Computed values

the gas-phase dissociation Mo(NtBu)2Cl2⁻ → Mo(NtBu)Cl2 + NtBu⁻
functional: ωB97M-V//ωB97X-D3(BJ)
remark: not checked against measurements; the double hybrid and the other functionals disagree
0 K dissociation energy: 5.71 eV

the aqueous cleavage of the Zr-O bond of Zr(OH)3-OZr(OH)3 (a cluster model of ZrO2) by H2O2 (keeping its O-O bond), 3 further explicit waters, etchant at 1 mol/L, a path on which the metal first binds the new group
functional: LC-ωPBE-D3(BJ)/SMD//B3LYP-D4
remark: this method missed its lab check; includes the metal's uptake of water; the metal may hold too few waters; forms with a further bridge, which can be much lower, were left out
ΔGRC relative to isolated reactants (T = 25 °C): -40.8 kJ/mol
ΔG‡(TS1) vs. separated reactants (Zr–O formation, 25 °C): -27.6 kJ/mol
Gibbs free energy at 25 °C of intermediate Int1 (after the metal binds a new ligand other than water, before bond cleavage) referenced to the infinitely separated reactants: -49.1 kJ/mol
G(TS2) − G(separated reactants) for H transfer at 25 °C: -49.7 kJ/mol
Gibbs free energy of the second intermediate (bond intact, new non-water ligand on the metal) relative to the separated reactants at 25 °C: -66.9 kJ/mol
G(TS3) − G(separated reactants) at 25 °C for forming the Zr–O bond with 3 H transfers: -44.3 kJ/mol

electron-induced heterolytic cleavage SiHClBrI → SiClBrI⁺ + H⁻ in the gas phase
functional: PBE0-D3(BJ)//ωB97X-D3(BJ)
remark: not checked against measurements
thermodynamic threshold (T = 0 K): 10.52 eV

wz-AlN with a cation-site Sb concentration of 8.33%, single-domain, fully relaxed Al44Sb4N48 supercell, one special quasi-random structure
functional: r²SCAN+rVV10
remark: not checked against measurements
piezoelectric constant e33: 0.81 C/m²
piezoelectric constant e31: -0.51 C/m²
piezoelectric constant e15: -0.11 C/m²
effective thin-film piezoelectric coefficient e31,f: -0.74 C/m²

the gas-phase dissociation LuMe3⁻ → LuMe2 + CH3⁻
functional: ωB97M-V//ωB97X-D3(BJ)
remark: not checked against measurements
0 K dissociation energy: 3.51 eV

a-SiN:H ([H] = 20 at.%, cell composition Si44N62H26), reaction Si-N + H2O → Si-OH + H-N of one molecule with one Si-N bond, in the product state for one representative 1.8 Å Si–N bond, attacked Si initially coordinated by 4 N, leaving N by 3 Si at 113° and 140° to that bond
functional: r²SCAN+rVV10
remark: the glass is a bond-switching model; the attacked bond doesn't fully break
Si(attacked)–N(leaving) distance: 2.02 Å
interatomic distance from the attacked Si center to the O of the reacting molecule: 1.71 Å
interatomic distance between the reacting molecule's O and the migrating H: 3.24 Å
distance between the leaving N and the transferred H: 1.03 Å

Zn and V co-doped wurtzite AlN (16.7% and 8.33% of cation sites, respectively), single-domain, fully relaxed Al36Zn8V4N48 supercell, one special quasi-random structure
functional: r²SCAN+rVV10
remark: the gap is narrow, which makes responses unsure
clamped-ion piezoelectric constant e33: -0.65 C/m²
internal-strain part of the piezoelectric stress constant e33: 2.03 C/m²
clamped-ion elastic constant C33: 453 GPa

BN (F-43m, No. 216), glide on (111) with slip vector 1/2[1-10], shuffle set, 3% compressive strain normal to the slip plane, including work against the constant normal stress
functional: HSE06 on r²SCAN geometries
remark: not checked against measurements
unstable stacking-fault energy, relaxed only along the normal: 8536 mJ/m²

gas-phase reaction Si(CH2tBu)F3 → SiF3 + CH2tBu
functional: a collision-limit estimate on ωB97M-V//PBE0-D3(BJ)
remark: not checked against measurements
common logarithm of an upper bound on the high-pressure-limit rate constant in s⁻¹ at 200 °C: -26.5
common logarithm of an upper bound on the high-pressure-limit rate constant in s⁻¹ at 300 °C: -18.3
common logarithm of an upper bound on the high-pressure-limit rate constant in s⁻¹ at 400 °C: -12.6

InGaZnO4 in the R3m structure with 11.1% Al occupancy of the Zn positions (dopant density 1.4×10²¹ cm⁻³), crystal with Ga and Zn in separate layers, periodic array of neutral dopants, at the undoped r2SCAN lattice, site symmetry m
functional: r2SCAN meta-GGA
remark: not checked against measurements; the cell's shape limits the site symmetry
average Al nearest-neighbor distance: 1.810 Å
shortest Al nearest-neighbor distance: 1.807 Å
longest first-neighbour distance around the aluminum atom: 1.816 Å
displacement Δr of Al relative to the host lattice site: 0.01 Å
⟨dNN⟩ of the replaced atom in the pure host: 1.987 Å

gas-phase reaction Al(CH3CH(CH2)CH3)2Cl → AlH(CH3CH(CH2)CH3)Cl + CH3C(CH2)CH3
functional: r²SCAN+rVV10//PBE0-D3(BJ)
remark: the same calculation in ωB97M-V missed its lab check on main-group barriers; the saddle lies below the separated products
single-step activation enthalpy at 298 K: 91.0 kJ/mol

Si-I, Ga(Si)-C(i) associate, spin state with total moment 1 μB for defect charge 0 and 0 μB for defect charge -1, metastable form of the defect at charge -1
functional: HSE06 + one-dimensional multiphonon theory
remark: such values missed their lab check badly, and real capture can be far faster
σn (direct multiphonon, 300 K, q = 0): 7.7e-15 cm²
σn (direct multiphonon, 150 K, q = 0): 1.2e-14 cm²
σn (direct multiphonon, 450 K, q = 0): 5.6e-15 cm²
electron capture coefficient Cn at 300 K by direct multiphonon capture, initial charge state 0: 1.6e-07 cm³/s
thermal activation energy of σn near 300 K, electron capture at q = 0: -0.02 eV

4H-SiC, C(Si)-H(i) associate, polytype 4H, total charge Q = +1, local symmetry Cs
functional: RPBE at r²SCAN's lattice
shortest H–C bond length at the defect (96-site supercell, single k-point): 1.097 Å
⟨d(C–C)⟩ over 3 C neighbors of the defect C (96-site cell, single k-point): 1.537 Å

SiGe (F-43m) with In on 6.25% of the Si sites (1.5×10²¹ cm⁻³), ordered alloy, periodic array of neutral dopants, at the undoped r2SCAN lattice, no spin-orbit coupling
functional: r2SCAN meta-GGA
remark: not checked against measurements
M_rms·V_cell for dopant scattering of holes (q = 0.80 Å⁻¹, states 0.36 eV from Ev): 140 eV Å³

aqueous conversion of [MnF3(H2O)3]⁻ (distorted octahedral, sextet) to [MnF3(H2O)2]⁻ (trigonal bipyramidal, sextet), balanced with H2O(l)
functional: LC-ωPBE-D3(BJ)/SMD//B3LYP-D4 with no outer waters
remark: not checked against measurements
standard Gibbs energy difference (products − reactants) at 25 °C: -20.1 kJ/mol

the aqueous half-reaction [Co(C2H3N3)(H2O)5]³⁺ + e⁻ ⇌ [Co(C2H3N3)(H2O)5]²⁺, ligand, in any protonation state: 1,2,4-triazole
functional: ωB97M-V/SMD//B3LYP-D4 with 12 explicit outer waters
remark: the method's mean absolute error on like measurements is 0.19 V
standard electrode potential vs SHE: 1.64 V

bare Cu(111), C atom (in CH3Zn; bonded to 3 H and Zn) of reacted ZnMe2 (split into CH3Zn (on Cu) and CH3 (on Cu)), coverage 1.14 per nm²
functional: RPBE ΔSCF on r²SCAN+rVV10 geometries
remark: not checked against measurements; other products may be lower; the hole is probably overscreened in this small cell
core-level C 1s binding-energy shift (relative to C bonded to 3 H and Zn in gaseous ZnMe2, after adding the adsorbate-free surface's work function): -1.70 eV

slab model of the orthorhombic Pca21 HfO2 (100) surface (free-standing, 6 cation layers), clean 1×2 slab, polar direction c, 1 V_O and 2 substitutional La on Hf sites per 51 Å² cell, dopants in cation layer 1 (surface)
functional: LDA on r²SCAN+rVV10 geometries
remark: not checked against measurements; the doped film is only metastable
La dopant formation energy with hexagonal La2O3 as source and monoclinic HfO2 as sink: -0.650 eV per La
E_vac offset change vs. undoped film (dopant-side face − far face): -2.03 eV

a-Al2O3 with a surface OH coverage of 7.2 per nm², reaction O-H* + MoOCl4 → O-MoOCl3* + HCl at a full inhibitor layer of acetylacetone (enol) (bound by Hacac + OH* → C5H7O2* + H2O; 3.6 per nm²), less one molecule per cell,, supercell area 1.11 nm², p_gas = 10 Pa
functional: transition-state theory on optB88-vdW//r²SCAN+rVV10
remark: not checked against measurements; from a constrained structure, not a true saddle; one patch of a glass that a learned potential made; the slab has a lower form; with estimated vibrations
Arrhenius activation energy referenced to the adsorbed state at 400 °C: 0.21 eV
log10[k(400 °C)/s⁻¹] for the adsorbed precursor state reacting: 10.7
log10 of the back-reaction rate constant in s⁻¹ at 400 °C: 8.8
log10 γ (γ = reaction probability per collision) at 400 °C: -0.3

gaseous trimethylamine (NMe3), C atom (bonded to 3 H and N; one of 3 alike), single molecule in vacuum
functional: r²SCAN ΔSCF on r²SCAN+rVV10 geometries
C 1s BE (vs. E_vac, one-point calibration to experiment): 291.27 eV
ΔEB(C 1s) relative to C bound to 4 H in CH4(g): 0.43 eV
initial-state term of ΔEB(C 1s) relative to C attached to 4 H in CH4 gas: 0.94 eV
C 1s final-state shift (screening part only) vs. C bonded to 4 H in CH4(g): -0.51 eV

amorphous In-Ga-Zn oxide (In:Ga:Zn = 2:2:1), O atom (bonded to 3 In; 2.81 Å from the defect) at interstitial H (charge -1; as a hydroxyl; nearest metals Ga at 2.7 Å, Zn at 2.7 Å, In at 2.9 Å, In at 2.9 Å and In at 3.1 Å)
functional: r2SCAN meta-GGA
remark: such values missed their lab check; a learned potential made the glass; metals trap two of the electrons, and in HSE06 such forms are almost never as stable as charge +1
oxygen-17 quadrupolar coupling C_Q: 5.43 MHz
electric field gradient asymmetry parameter: 0.46

an isolated pair of neutral He and Y atoms, lowest electronic state found, spin-unrestricted
functional: scalar-relativistic r²SCAN
Nα − Nβ at R = 0.3 Å: 3
Nα − Nβ at R = 0.35 Å: 3
Nα − Nβ at R = 0.4 Å: 3
Nα − Nβ at R = 0.45 Å: 3
Nα − Nβ at R = 0.5 Å: 3
Nα − Nβ at R = 0.6 Å: 3

monoclinic HfO2 (P21/c, No. 14), Al(Hf)-F(i) associate, q = -2, 3-fold coordinated O site, host O–Hf bond lengths 2.04–2.14 Å
functional: r2SCAN meta-GGA
Bader charge of one O atom 2.9 Å from the defect center: -1.31 e
Bader charge of one O atom 3.1 Å from the defect center: -1.33 e
O Bader charge averaged over 2 atoms located 3.2 Å from the center of the defect: -1.28 e
Bader charge of one Hf atom 3.5 Å from the defect center: 2.67 e
Bader charge of one O atom 3.5 Å from the defect center: -1.28 e
Bader charge of one O atom 3.7 Å from the defect center (lower value of the 2 types at that distance): -1.46 e

beta-Si3N4, point defect Se(N), charge -3, on the N site with 3 Si at 1.73 to 1.74 Å, atom: N with 3 Si at 1.69 to 2.00 Å, 2.9 Å from the defect
functional: HSE06 ΔSCF on r²SCAN geometries
remark: such values missed their lab check
N 1s BE shift referenced to the same crystallographic site in the pristine host: -2.57 eV
N 1s core-level binding energy shift relative to the average over N sites in the perfect crystal: -2.47 eV

the gas-phase dissociation GeF2(OH) → GeF2 + OH
functional: B2GP-PLYP-D3(BJ)//ωB97X-D3(BJ)
remark: not checked against measurements
bond strength (BDE, 0 K): 1.93 eV

fluorine incorporated in place of oxygen in the amorphous InGaZnO4 network, O site, original bond lengths 1.96 Å (Zn), 2.03 Å (In), 2.08 Å (In)
functional: DD-PBE0
remark: a learned potential made the glass; not checked against measurements; one site in one model; the ion has left its site, so it's more like an interstitial near a neutral vacancy; includes a lasting rearrangement of the glass
transition level ε(+1/-1) measured down from the CBM: 0.38 eV

aqueous cleavage of the Si-N bond of Si(OH)3-N(SiH3)2 (a cluster model of silicon nitride) by water (helped by NH4⁺), 3 added explicit waters, c(etchant) = 1 mol/L, along the associative path
functional: ωB97M-V/SMD//B3LYP-D4
remark: this method missed its lab check
ΔE_elec of the reactant complex vs. separated reactants: -52.5 kJ/mol
Eel(TS1) − Eel(separated reactants) for Si–O bond formation with H transfer: 33.2 kJ/mol
electronic energy change on forming the intermediate adduct from the isolated reactants: 24.8 kJ/mol
electronic energy of TS2 (Si–N bond cleavage and 2 H transfers) relative to separated reactants: 27.4 kJ/mol
electronic energy ΔE of the product complex referenced to the free reactants: -63.9 kJ/mol

vacant O site near the boundary between non-crystalline Al2O3 and non-crystalline InGa3Zn2O8, layer: amorphous Al2O3, distance from interface 2: 1.9 Å, bonded atoms: 2 Al
functional: r2SCAN meta-GGA
remark: one site in one model; shallow levels aren't counted; a lower structure may be missing
stable charge state q for any EF in the a-InGa3Zn2O8 gap: 2 e

monoclinic ZrO2, point defect C(O), at the 4e position, surrounded by 3 zirconium and 1 oxygen atoms averaging 2.21 Å away
functional: r²SCAN with HSE06 band edges
remark: the host's gap may be too narrow
transition level ε(-1/-2) measured from the VBM: 3.34 eV
transition level ε(-1/-2) measured down from the CBM: 1.86 eV

substitutional Hf at the Ir site 0.6 Å below the Si-terminated IrSi(011) surface, off-site relaxation of Hf, indices for a cell with b < a < c
functional: r²SCAN+rVV10 on rescaled rev-vdW-DF2 geometries
remark: the same calculation in rev-vdW-DF2 missed its lab check on pure metals
ΔE_sub (Hf from Hf(s), Ir to Ir(s)): 0.20 eV

one Au adatom on free-standing monolayer 1H-MoS2 with one Mo replaced by Re, adsorption geometry, 81-atom sheet under periodic boundary conditions
functional: r²SCAN+rVV10
E_HOMO vs. vacuum level on the side with the atom: -5.05 eV
lowest unoccupied eigenvalue aligned to the electrostatic vacuum potential on the atom's side: -4.58 eV

bare TiN(100), ordered monolayer of the thiol C4H10S (R-SH → RS* + ½ H2, R = butyl), 3.2 molecules per nm², 2 per cell
functional: r²SCAN+rVV10 on rev-vdW-DF2 geometries
remark: not checked against measurements
ΔE_rxn per molecule (vs uncoated surface + gas, negative if favourable): -1.62 eV
WF of the uncoated surface: 2.79 eV